DFT results

r2SCAN gives a Zn atom (bonded to 4 O; 3.47 Å from the defect) at interstitial H (charge -1; as H on metal; nearest metals In at 1.8 Å, In at 1.9 Å, Zn at 2.7 Å, Zn at 3.0 Å and In at 3.2 Å) in a-In–Ga–Zn–O with cation ratio In:Ga:Zn = 2:1:1 (remark: such values missed their lab check; a learned potential made the glass; usually not the lowest form at this charge) a ⁶⁷Zn quadrupole coupling C_Q (eQV_zz/h) of 29.6 MHz and an electric field gradient asymmetry parameter of 0.42.
LAK on r2SCAN geometries predicts that a Zn atom (bonded to 5 O; 3.70 Å from the defect) at interstitial H (charge +1; as a hydroxyl; nearest metals In at 2.5 Å, Ga at 2.5 Å, Zn at 2.9 Å, In at 2.9 Å and In at 3.1 Å) in a-In–Ga–Zn–O with cation ratio In:Ga:Zn = 5:1:3 (remark: such values missed their lab check; a learned potential made the glass; includes a lasting rearrangement of the glass) has a ⁶⁷Zn quadrupole coupling C_Q (eQV_zz/h) of 10.9 MHz.
HSE06 on r2SCAN geometries predicts that a Zn atom (bonded to 4 O at 1.91 to 2.10 Å) in amorphous In-Ga-Zn oxide (In:Ga:Zn = 4:1:1) (defect-free, quenched sample 6) (remark: such values missed their lab check; a learned potential made the glass; the sign means little, as η is near 1) has a ⁶⁷Zn quadrupole coupling C_Q (eQV_zz/h) of 24.5 MHz.
HSE06 on r2SCAN geometries predicts that a Zn atom (bonded to 4 O at 1.96 to 2.09 Å) in amorphous Ga-Zn oxide (Ga:Zn = 1:5) (defect-free, quenched sample 7) (remark: such values missed their lab check; a learned potential made the glass) has a ⁶⁷Zn quadrupole coupling C_Q (eQV_zz/h) of 18.7 MHz.
r2SCAN predicts that a Zn atom (bonded to 5 O at 1.95 to 2.27 Å) in amorphous ternary oxide containing gallium and zinc in a mole ratio of 1 to 1 (defect-free, quenched sample 7) (remark: such values missed their lab check; a learned potential made the glass) has a ⁶⁷Zn quadrupole coupling C_Q (eQV_zz/h) of -18.8 MHz and an electric field gradient asymmetry parameter of 0.68.
r2SCAN gives a Zn atom (bonded to 4 O; 3.19 Å from the defect) at interstitial H (charge +1; as a hydroxyl; nearest metals Ga at 2.4 Å, Ga at 2.5 Å, Zn at 2.6 Å, Zn at 2.7 Å and Ga at 2.9 Å) in a-In–Ga–Zn–O with cation ratio In:Ga:Zn = 1:3:6 (remark: such values missed their lab check; a learned potential made the glass) a ⁶⁷Zn quadrupole coupling C_Q (eQV_zz/h) of 18.5 MHz and an electric field gradient asymmetry parameter of 0.68.
HSE06 on r2SCAN geometries predicts that a Zn atom (bonded to 4 O at 1.90 to 2.00 Å) in amorphous ternary oxide containing indium and zinc in a mole ratio of 1 to 1 (defect-free, quenched sample 6) (remark: such values missed their lab check; a learned potential made the glass) has a ⁶⁷Zn quadrupole coupling C_Q (eQV_zz/h) of 17.8 MHz.
HSE06 on r2SCAN geometries gives a Zn atom (bonded to 5 O at 1.96 to 2.23 Å) in amorphous ternary oxide containing gallium and zinc in a mole ratio of 2 to 1 (defect-free, quenched sample 3) (remark: such values missed their lab check; a learned potential made the glass) a ⁶⁷Zn quadrupole coupling C_Q (eQV_zz/h) of 23.8 MHz.
HSE06 on r2SCAN geometries predicts that a Zn atom (bonded to 3 O; to 4 O without the defect; 1.86 Å from the defect) at an O vacancy (charge 0; the missing O was bonded to 1 Ga and 3 Zn; nearest metals Zn at 1.7 Å, Zn at 1.8 Å, Zn at 1.9 Å, Ga at 3.0 Å and Zn at 3.2 Å) in amorphous ternary oxide containing gallium and zinc in a mole ratio of 1 to 2 (remark: such values missed their lab check; a learned potential made the glass; includes a lasting rearrangement of the glass) has a ⁶⁷Zn quadrupole coupling C_Q (eQV_zz/h) of 13.2 MHz.
LAK on r2SCAN geometries gives a Zn atom (bonded to 4 O; 3.91 Å from the defect) at interstitial H (charge -1; as H on metal; nearest metals Zn at 1.9 Å, In at 1.9 Å, Zn at 1.9 Å, Zn at 3.2 Å and Zn at 3.2 Å) in amorphous In-Zn oxide (In:Zn = 1:2) (remark: such values missed their lab check; a learned potential made the glass; usually not the lowest form at this charge; includes a lasting rearrangement of the glass) a ⁶⁷Zn quadrupole coupling C_Q (eQV_zz/h) of 24.4 MHz.
r2SCAN gives a Zn atom (bonded to 4 O; 2.83 Å from the defect) at interstitial H (charge +1; as a hydroxyl; nearest metals Zn at 2.4 Å, Zn at 2.4 Å, Zn at 2.5 Å, Zn at 2.8 Å and Zn at 2.8 Å) in amorphous ternary oxide containing indium and zinc in a mole ratio of 1 to 5 (remark: such values missed their lab check; a learned potential made the glass) a ⁶⁷Zn quadrupole coupling C_Q (eQV_zz/h) of 25.2 MHz and an electric field gradient asymmetry parameter of 0.69.
LAK on r2SCAN geometries gives a Zn atom (bonded to 4 O; 3.89 Å from the defect) at an O vacancy (charge +2; the missing O was bonded to 1 In and 2 Ga; nearest metals Ga at 2.0 Å, In at 2.0 Å, Ga at 3.0 Å, Ga at 3.1 Å and Ga at 3.5 Å) in a-In–Ga–Zn–O with cation ratio In:Ga:Zn = 2:3:1 (remark: such values missed their lab check; a learned potential made the glass) a ⁶⁷Zn quadrupole coupling C_Q (eQV_zz/h) of 24.9 MHz.
r2SCAN predicts that a Zn atom (bonded to 4 O; 2.92 Å from the defect) at an O vacancy holding one H (charge -1; as H on metal; the missing O was bonded to 1 In, 1 Ga and 1 Zn; nearest metals Ga at 1.6 Å, Zn at 1.7 Å, In at 2.5 Å, Zn at 3.2 Å and Ga at 3.2 Å) in a-In–Ga–Zn–O with cation ratio In:Ga:Zn = 1:2:1 (remark: such values missed their lab check; a learned potential made the glass; metals trap two of the electrons, and in HSE06 such forms are almost never as stable as charge +1) has a ⁶⁷Zn quadrupole coupling C_Q (eQV_zz/h) of -22.5 MHz and an electric field gradient asymmetry parameter of 0.66.
LAK on r2SCAN geometries gives a Zn atom (bonded to 4 O; 3.59 Å from the defect) at an O vacancy holding one H (charge -1; as H on metal; the missing O was bonded to 2 In and 1 Ga; nearest metals In at 1.6 Å, In at 2.1 Å, Ga at 2.4 Å, Zn at 3.6 Å and In at 3.9 Å) in a-In–Ga–Zn–O with cation ratio In:Ga:Zn = 10:1:1 (remark: such values missed their lab check; a learned potential made the glass; it may ionize in a larger cell; metals trap two of the electrons, and in HSE06 such forms are almost never as stable as charge +1) a ⁶⁷Zn quadrupole coupling C_Q (eQV_zz/h) of -26.5 MHz.
r2SCAN predicts that a Zn atom (bonded to 4 O; 3.83 Å from the defect) at an O vacancy with one H 2.7 Å away (charge -1; as H on metal; the missing O was bonded to 3 In and 1 Zn; the metals nearest to the vacant site are In at 1.5 Å, In at 2.1 Å, Zn at 2.2 Å, In at 2.4 Å and In at 3.7 Å) in amorphous ternary oxide containing indium and zinc in a mole ratio of 2 to 1 (remark: such values missed their lab check; a learned potential made the glass; it may ionize in a larger cell; metals trap two of the electrons, and in HSE06 such forms are almost never as stable as charge +1) has a ⁶⁷Zn quadrupole coupling C_Q (eQV_zz/h) of 10.2 MHz and an electric field gradient asymmetry parameter of 0.45.
HSE06 on r2SCAN geometries gives a Zn atom (bonded to 4 O at 1.94 to 2.05 Å) (the lower in coupling of 2 such) in amorphous In-Ga-Zn oxide (In:Ga:Zn = 2:1:2) (defect-free, quenched sample 5) (remark: such values missed their lab check; a learned potential made the glass) a ⁶⁷Zn quadrupole coupling C_Q (eQV_zz/h) of 13.7 MHz.